Calculated properties

According to r2SCAN, an O atom (bonded to 3 Ga; 2.71 Å from the defect) at an O vacancy holding one H (charge -1; as H on metal; the missing O was bonded to 1 In, 1 Ga and 1 Zn; nearest metals Ga at 1.8 Å, Zn at 1.9 Å, In at 2.6 Å, Ga at 2.8 Å and Ga at 3.4 Å) in low-density amorphous structure of InGaZnO4 at 5.53 grams per cubic centimetre (remark: such values missed their lab check; a learned potential made the glass; metals trap two of the electrons, and in HSE06 such forms are almost never as stable as charge +1) has a ¹⁷O quadrupolar coupling constant C_Q of 5.06 MHz and an asymmetry parameter η of the electric field gradient tensor of 0.18.